First-principles data

Compound	Space group	System	Method	Energy of a vacancy of Te with the RPA's correction [eV]
Sb1 Si1 Te3	R-3, rhombohedral	neutral vacant tellurium site	r2SCAN with the RPA's correction	1.74